Calculated properties

When BaNbCN (Cmce) is calculated with r2SCAN, the magnetic moment is 0.00 μB/atom. We ran r2SCAN on KB5C (P4/nmm) and found that its magnetic moment is 0.00 μB/atom. We ran r2SCAN+U+rVV10 on Mn13Ge2I24 (P-31c) (remark: the magnetic order is undecided) and found that its magnetic moment is 0.00 μB/atom. We ran r2SCAN on Zr6Al4N3 (Cmcm) and found that its magnetic moment is 0.00 μB/atom. We ran r2SCAN+rVV10 on Ba3Ti2O6Br (P4/nmm) and found that its magnetic moment is 0.07 μB/atom. We ran r2SCAN on MnNi8Ga7 (Pmmm) (remark: the magnetic order is undecided) and found that its magnetic moment is 0.00 μB/atom. We ran r2SCAN on ordered Sr0.5Ca0.5F2 (P4/mmm) and found that its magnetic moment is 0.00 μB/atom. We ran r2SCAN on Cu6Au3Be2Zn4 (I4/mmm) and found that its magnetic moment is 0.00 μB/atom. We ran PBEsol on Sc7SnN7 (P4/mmm) and found that its magnetic moment is 0.00 μB/atom. When ZrGe3 (Cmcm) is calculated with r2SCAN, the magnetic moment is 0.00 μB/atom. When Sc2NCl2 (R-3m) is calculated with r2SCAN+rVV10 (remark: the magnetic order is undecided), the magnetic moment is 0.08 μB/atom. When MoO3 (Pc) is calculated with r2SCAN, the magnetic moment is 0.00 μB/atom. When TlBa2NbO6 (R-3) is calculated with HSE06, the magnetic moment is 0.00 μB/atom. We ran r2SCAN on Mo3CP (Cmcm) and found that its magnetic moment is 0.00 μB/atom. When ordered ZnTe0.5Se0.5 (R3m) is calculated with r2SCAN+rVV10, the magnetic moment is 0.00 μB/atom. We ran r2SCAN+U on V3(PO4)2 (P21/c) and found that its magnetic moment is 0.00 μB/atom. We ran r2SCAN on Ca3NF3 (Pm-3m) and found that its magnetic moment is 0.00 μB/atom. When TaBO4 (I41/amd) is calculated with r2SCANh, the magnetic moment is 0.00 μB/atom. We ran PBEsol on HfTi2SbN2 (P63/mmc) and found that its magnetic moment is 0.00 μB/atom. We ran PBEsol on Pd3Te2 (R32) and found that its magnetic moment is 0.00 μB/atom. We ran r2SCAN on Cs2Rb2NaSnWO3F9 (R3m) and found that its magnetic moment is 0.00 μB/atom. When ZnZr4N3 (P63/mmc) is calculated with r2SCAN, the magnetic moment is 0.00 μB/atom. We ran r2SCAN on Na2Li2ZnTeO6 (Fddd) and found that its magnetic moment is 0.00 μB/atom. We ran HSEsol on K40Cu7AsO16Se8 (P1) and found that its magnetic moment is 0.00 μB/atom.